TaGe2 in P6222, +0.75% shear strain between [0001] and [1-100] | DFT-PBEsol | density of states within about 0.2 eV of the Fermi energy 0.371 states/eV per atom | strain energy 0.298 meV per atom | shearing stress (τ) 0.804 GPa
Ba<sub>2</sub>N<sub>2</sub>F in C2/c, No. 15, +2% biaxial strain in the (001) plane | rev-vdW-DF2 | density of states within about 0.2 eV of the Fermi energy 0.386 states/eV per atom
Mn<sub>3</sub>ZnN antiperovskite | DFT (r2SCAN) | density of states within about 0.2 eV of the Fermi energy 0.345 states/eV per atom | spin polarisation in the vicinity of the Fermi level -56.18 % | maximum site-projected spin moment 3.275 μ_B [experiment: ordered moment = 1 μB (cubic, for Mn, 4.2 K, Mn II site)]
SrMg<sub>2</sub>La in P4/mmm, No. 123 | DFT (r2SCAN) | density of states within about 0.2 eV of the Fermi energy 0.952 states/eV per atom | direction-averaged Drude plasma frequency 3.072 eV | ω<sub>p</sub> (basal plane) 3.379 eV | intraband plasma frequency ω<sub>p</sub> (E ∥ c) 2.341 eV | product of resistivity and electron mean free path, averaged over directions 20.32 10⁻¹⁶ Ω m² | in-plane ρλ product 17.08 10⁻¹⁶ Ω m²
Ti3Au2Ga in P4/mmm, on the lattice of Ti3Pt2Ga | r²SCAN+SOC | density of states within about 0.2 eV of the Fermi energy 0.935 states/eV per atom
HfTaZrSi6 in P2 | r²SCAN+D3(BJ) | density of states within about 0.2 eV of the Fermi energy 0.247 states/eV per atom
Mg<sub>3</sub>IrAu<sub>2</sub> in P4/mmm, No. 123 | BEEF-vdW | density of states within about 0.2 eV of the Fermi energy 0.294 states/eV per atom
AgNiIn<sub>2</sub>Bi<sub>2</sub> in F222, No. 22 | LAK | density of states within about 0.2 eV of the Fermi energy 0.440 states/eV per atom
CuGePSe in R3m, No. 160 | HSEsol | density of states within about 0.2 eV of the Fermi energy 0.031 states/eV per atom
MgYSn<sub>2</sub> in P4/mmm, No. 123 | r²SCAN-L | density of states within about 0.2 eV of the Fermi energy 0.464 states/eV per atom | average band velocity magnitude at E<sub>F</sub> 6.989 10⁵ m/s
MgZrRuAu in P4mm, No. 99 | hybrid DFT (HSE06) | density of states within about 0.2 eV of the Fermi energy 0.347 states/eV per atom | average band velocity magnitude at E<sub>F</sub> 6.420 10⁵ m/s
TiCoGe in P-62m | DFT-PBEsol | density of states within about 0.2 eV of the Fermi energy 0.814 states/eV per atom | spin polarisation in the vicinity of the Fermi level 6.11 % | maximum site-projected spin moment 0.142 μ_B